* rhombohedral Fe2OTe (R-3m): MS2 (remark: not the ground state) theoretical band gap Eg 0.00 eV
* MgSnF4 (Pmn21), on the lattice of MgGeF4: GLLB-SC theoretical band gap Eg 5.27 eV
* tetragonal LiCuGa2Se4 (lithium copper gallium selenide) (I-4): B3LYP theoretical band gap Eg 2.41 eV
* tetragonal Zn3Ba2As2O2 (I4/mmm): HSEsol theoretical band gap Eg 0.97 eV
* monoclinic Nb2O5 (niobium oxide) (P2_1/m): DFT-LDA theoretical band gap Eg 2.61 eV; vs observed: Nb2O5 (amorphous): band gap 3.4 eV
* rhombohedral Co2AgCu2 intermetallic (R-3m): GGA-PBE theoretical band gap Eg 0.00 eV
* rhombohedral Cd2SSe (R3m): HSE06@PBE theoretical band gap Eg 1.54 eV
* trigonal GaCaGeH (P3m1), +2% biaxial strain in the (0001) plane: HSE06@PBE theoretical band gap Eg 0.80 eV